Computed values

formula  space group  theory  remark  ΔE_mix vs. I-42m Si5C3 and I-42m Ge5C3 [meV/atom]
SiGe4C3  I-42m  HSE06  doubtful: it includes the strain energy of another functional's geometry  65.79